Simulation summary

Q: What does DFT (r2SCAN) give for SiC [P63mc] (4H polytype, in tension along [10-11], other stresses relaxed)?
A: The ΔV/V0 at 1% tensile strain is 0.7 %, the ΔV/V0 at 2.5% tensile strain is 1.8 %, the ΔV/V0 at 5% tensile strain is 3.6 %, the ΔV/V0 at 7.5% tensile strain is 5.3 %, the ΔV/V0 at 10% tensile strain is 7.2 % and the ΔV/V0 at 12.5% tensile strain is 9.0 %.

Task: estimate the DFT (r2SCAN) result for TiN [Fm-3m] (under a constant hydrostatic pressure of 4 GPa, in tension along [111], other stresses relaxed, stress and strain counted from the hydrostatic state).
Answer: ΔV/V0 at 1% tensile strain 0.5 %, ΔV/V0 at 2.5% tensile strain 1.3 %, ΔV/V0 at 5% tensile strain 2.6 %, ΔV/V0 at 7.5% tensile strain 4.0 %, ΔV/V0 at 10% tensile strain 5.5 % and ΔV/V0 at 12.5% tensile strain 7.0 %

Q: What does DFT (r2SCAN) give for CdTe [F-43m] (in tension along [110], other stresses relaxed)?
A: The ΔV/V0 at 26.2% tensile strain is -3.2 % and the ΔV/V0 at 27.5% tensile strain is -4.5 %.

Q: What does DFT (r2SCAN) give for C [Fd-3m, #227] ((110)[1-10] shear loading, all other σij = 0)?
A: The change in volume when sheared to 1.4% strain is 0.0 %, the change in volume when sheared to 3.5% strain is 0.0 %, the change in volume when sheared to 7% strain is 0.0 %, the change in volume when sheared to 10.5% strain is 0.1 %, the change in volume when sheared to 14% strain is 0.2 % and the change in volume when sheared to 17.5% strain is 0.3 %.

Q: What does DFT (r2SCAN) give for ordered Sc-for-Ga substitution (1 per 6 Ga sites) in GaN [P6_3mc, #186] (B4 parent lattice, cell formula Ga5ScN6, cell symmetry P31m, total charge 0, tensile axis [0001], uniaxial stress conditions)?
A: The ΔV/V0 at 13.9% tensile strain is 9.2 %, the ΔV/V0 at 14.5% tensile strain is 9.7 %, the ΔV/V0 at 15% tensile strain is 10.2 %, the ΔV/V0 at 15.3% tensile strain is 10.6 %, the ΔV/V0 at 15.6% tensile strain is 10.9 % and the ΔV/V0 at 16.2% tensile strain is 11.8 %.

Q: What does DFT (r2SCAN) give for InP [F-43m] (in shear on (110) along [1-10], other stresses relaxed)?
A: The change in volume when sheared to 42% strain is -6.8 %, the change in volume when sheared to 45.5% strain is -8.1 %, the change in volume when sheared to 49% strain is -9.5 %, the change in volume when sheared to 52.5% strain is -10.8 % and the change in volume when sheared to 56% strain is -12.1 %.

Q: What does DFT (r2SCAN) give for LiTaO3 [R3c, #161] (LiNbO3-type, uniaxial compression along [0001], other stress components relaxed) (remark: past the first instability in r2SCAN)?
A: The relative volume change at 26% compressive strain is -16.7 %, the relative volume change at 28% compressive strain is -19.3 %, the relative volume change at 28.5% compressive strain is -20.1 %, the relative volume change at 29% compressive strain is -20.7 %, the relative volume change at 29.5% compressive strain is -21.4 % and the relative volume change at 30% compressive strain is -21.9 %.

Q: What does DFT (r2SCAN) give for Si3N4 [P6_3/m, #176] (beta-Si3N4 structure type, [0001] compression test, cell otherwise relaxed) (remark: past the first instability in r2SCAN)?
A: The relative volume change at 24% compressive strain is -17.8 %, the relative volume change at 25% compressive strain is -18.1 % and the relative volume change at 25.5% compressive strain is -18.2 %.

Task: estimate the DFT (r2SCAN) result for ordered C-for-Si substitution (1 per 8 Si sites) in Si [Fd-3m, #227] (neutral Si7C supercell, space group P-43m, (111)[11-2] shear, all other stress components relaxed).
Answer: change in volume when sheared to 21% strain -1.8 %, change in volume when sheared to 24.5% strain -2.4 %, change in volume when sheared to 26.5% strain -2.8 %, change in volume when sheared to 28% strain -3.2 % and change in volume when sheared to 31.5% strain -4.2 %

Task: estimate the DFT (r2SCAN) result for La2O3 [P-3m1] (A-type structure, in shear on (0001) along [-12-10], other stresses relaxed) (remark: the structure may change to another form before the highest stress; the indices depend on the axes' setting, which may be turned 180° about c from the usual one).
Answer: change in volume when sheared to 45.5% strain 10.7 % and change in volume when sheared to 49% strain 11.1 %

Task: estimate the DFT (r2SCAN) result for Al [Fm-3m, #225] (under uniaxial tension along [100], all other stress components relaxed) (remark: past the first instability in r2SCAN).
Answer: ΔV/V0 at 35% tensile strain 23.4 % and ΔV/V0 at 37.5% tensile strain 25.4 %

Q: What does DFT (r2SCAN) give for Ga2O3 [C2/m] (β-gallia-type structure, axes b < c < a, β = 104°, in shear on (100) along [001], other stresses relaxed)?
A: The change in volume when sheared to 21% strain is -0.5 %, the change in volume when sheared to 21.9% strain is -0.3 % and the change in volume when sheared to 22.3% strain is -0.1 %.

Task: estimate the DFT (r2SCAN) result for an ordered alloy with C on 1 of 8 Al sites in AlN [P63mc] (wurtzite structure, neutral Al7CN8 cell of symmetry P3m1, in tension along [0001], other stresses relaxed) (remark: run without spin, though a magnetic state lies lower at the highest stress; past the peak, where the crystal may have given way).
Answer: ΔV/V0 at 8.8% tensile strain 5.4 %

Q: What does DFT (r2SCAN) give for W [Im-3m, #229] (isotropic in-plane tensile strain, (110) orientation, out-of-plane lattice spacing optimized) (remark: past the first instability in r2SCAN)?
A: The relative volume change at 10% biaxial strain is 10.2 %, the relative volume change at 12% biaxial strain is 11.3 % and the relative volume change at 14% biaxial strain is 11.7 %.

Task: estimate the DFT (r2SCAN) result for WSi2 [I4/mmm, #139] (C11b structure, (110)[1-11] shear at a constant hydrostatic pressure of 4 GPa, other stress components relaxed, stress and strain relative to the hydrostatic state).
Answer: change in volume when sheared to 21% strain 2.5 %, change in volume when sheared to 24.5% strain 3.3 % and change in volume when sheared to 28% strain 4.2 %

Task: estimate the DFT (r2SCAN) result for CaF2 [Fm-3m, #225] (fluorite structure, (111)[11-2] shear, other stress components relaxed) (remark: past the first instability in r2SCAN).
Answer: change in volume when sheared to 17.5% strain 1.4 %, change in volume when sheared to 21% strain 2.3 %, change in volume when sheared to 24.5% strain 3.6 %, change in volume when sheared to 25.4% strain 4.1 %, change in volume when sheared to 26.2% strain 4.6 % and change in volume when sheared to 27.1% strain 5.1 %

Q: What does DFT (r2SCAN) give for ordered Si-for-Ge substitution (1 per 8 Ge sites) in Ge [Fd-3m, #227] (cell formula Ge7Si, SG P-43m, charge 0, tensile axis [111], other σij = 0)?
A: The ΔV/V0 at 15% tensile strain is 12.3 %, the ΔV/V0 at 17.5% tensile strain is 14.5 %, the ΔV/V0 at 20% tensile strain is 16.5 % and the ΔV/V0 at 22.5% tensile strain is 19.1 %.

Q: What does DFT (r2SCAN) give for ZrN [Fm-3m, #225] ((111)[11-2] shear loading, all other σij = 0) (remark: past the first instability in r2SCAN)?
A: The change in volume when sheared to 49% strain is 19.3 % and the change in volume when sheared to 52.5% strain is 22.4 %.

Task: estimate the DFT (r2SCAN) result for Cu [Fm-3m, #225] (under uniaxial compression along [111], all other stress components relaxed).
Answer: relative volume change at 12% compressive strain -2.1 %

Q: What does DFT (r2SCAN) give for SiO2 [P3_121, #152] (α-quartz phase, sheared on the (10-11) plane in the [-12-10] direction, remaining stresses relaxed to zero) (remark: the indices depend on the axes' setting, which may be turned 180° about c from the usual one)?
A: The change in volume when sheared to 1.4% strain is -0.1 %, the change in volume when sheared to 3.5% strain is -0.3 %, the change in volume when sheared to 7% strain is -1.2 %, the change in volume when sheared to 10.5% strain is -2.4 %, the change in volume when sheared to 14% strain is -3.8 % and the change in volume when sheared to 17.5% strain is -5.3 %.

Task: estimate the DFT (r2SCAN) result for ZrO2 [P4_2/nmc, #137] (tetragonal structure, in shear on (010) along [100], other stresses relaxed).
Answer: change in volume when sheared to 1.4% strain 0.0 %, change in volume when sheared to 3.5% strain 0.1 % and change in volume when sheared to 7% strain 0.4 %

Task: estimate the DFT (r2SCAN) result for NiSi [Pnma, #62] (MnP-type, b < a < c, uniaxial tension along [100], all other stress components relaxed) (remark: past the peak, where the crystal may have given way).
Answer: ΔV/V0 at 4.4% tensile strain 0.8 %

Task: estimate the DFT (r2SCAN) result for TaN [Fm-3m] (in tension along [111], other stresses relaxed) (remark: in r2SCAN the structure is unstable, or nearly so, even before it's strained).
Answer: ΔV/V0 at 60% tensile strain 32.9 %

Q: What does DFT (r2SCAN) give for ZnO [P6_3mc, #186] (WZ, [0001] tension, other σij = 0)?
A: The ΔV/V0 at 1% tensile strain is 0.3 %, the ΔV/V0 at 2.5% tensile strain is 0.9 %, the ΔV/V0 at 5% tensile strain is 1.7 %, the ΔV/V0 at 7.5% tensile strain is 2.6 %, the ΔV/V0 at 10% tensile strain is 3.8 % and the ΔV/V0 at 12.5% tensile strain is 4.9 %.

Q: What does DFT (r2SCAN) give for AuAl2 [Fm-3m, #225] (C1 (fluorite) structure, fully relaxed tensile deformation in the [100] direction)?
A: The ΔV/V0 at 15% tensile strain is 3.4 %.

Q: What does DFT (r2SCAN) give for an ordered alloy with Zn on 1 of 8 Ga sites in GaAs [F-43m] (neutral Ga7ZnAs8 cell of symmetry F-43m, in shear on (111) along [11-2], other stresses relaxed)?
A: The change in volume when sheared to 1.4% strain is 0.0 %, the change in volume when sheared to 3.5% strain is 0.0 %, the change in volume when sheared to 7% strain is -0.1 %, the change in volume when sheared to 10.5% strain is -0.2 %, the change in volume when sheared to 14% strain is -0.4 % and the change in volume when sheared to 17.5% strain is -0.6 %.

Q: What does DFT (r2SCAN) give for Ru [P6_3/mmc, #194] ([0001] tensile test under a steady hydrostatic tensile preload of 2 GPa, otherwise free to deform, stress and strain zeroed after preloading) (remark: past the first instability in r2SCAN)?
A: The ΔV/V0 at 7.5% tensile strain is 4.6 %, the ΔV/V0 at 10% tensile strain is 6.3 %, the ΔV/V0 at 12.5% tensile strain is 8.1 %, the ΔV/V0 at 15% tensile strain is 9.6 %, the ΔV/V0 at 17.5% tensile strain is 11.1 % and the ΔV/V0 at 20% tensile strain is 12.4 %.

Task: estimate the DFT (r2SCAN) result for RuAl [Pm-3m, #221] (under uniaxial tension along [211], all other stress components relaxed) (remark: run without spin, though a magnetic state lies lower at the highest stress).
Answer: ΔV/V0 at 1% tensile strain 0.5 %, ΔV/V0 at 2.5% tensile strain 1.2 %, ΔV/V0 at 5% tensile strain 2.4 %, ΔV/V0 at 7.5% tensile strain 3.6 %, ΔV/V0 at 10% tensile strain 4.8 % and ΔV/V0 at 12.5% tensile strain 5.9 %

Q: What does DFT (r2SCAN) give for Rh [Fm-3m, #225] (under uniaxial compression along [111], all other stress components relaxed) (remark: run without spin, though a magnetic state lies lower at the highest stress; past the first instability in r2SCAN)?
A: The relative volume change at 17% compressive strain is -0.1 % and the relative volume change at 18% compressive strain is 2.7 %.

Task: estimate the DFT (r2SCAN) result for Ir [Fm-3m] (under a constant hydrostatic pressure of 8 GPa, in shear on (111) along [11-2], other stresses relaxed, stress and strain counted from the hydrostatic state) (remark: past the first instability in r2SCAN).
Answer: change in volume when sheared to 12.2% strain 0.7 %, change in volume when sheared to 14% strain 0.9 %, change in volume when sheared to 15.2% strain 1.1 %, change in volume when sheared to 17.5% strain 1.4 % and change in volume when sheared to 21% strain 1.9 %

Task: estimate the DFT (r2SCAN) result for LiNbO3 [R3c, #161] (LiNbO3 prototype, fully relaxed shear in the (01-12)[01-1-1] slip system).
Answer: change in volume when sheared to 1.4% strain 0.1 %, change in volume when sheared to 3.5% strain 0.2 %, change in volume when sheared to 7% strain 0.5 %, change in volume when sheared to 10.5% strain 0.9 %, change in volume when sheared to 12.2% strain 1.1 % and change in volume when sheared to 14% strain 1.4 %

Task: estimate the DFT (r2SCAN) result for Al3Sc [Pm-3m, #221] (ordered fcc (L1_2), tensile axis ∥ [100], σij = 0 except for the axial component).
Answer: ΔV/V0 at 1% tensile strain 0.7 %, ΔV/V0 at 2.5% tensile strain 1.8 %, ΔV/V0 at 5% tensile strain 3.6 %, ΔV/V0 at 7.5% tensile strain 5.4 %, ΔV/V0 at 10% tensile strain 7.2 % and ΔV/V0 at 12.5% tensile strain 8.8 %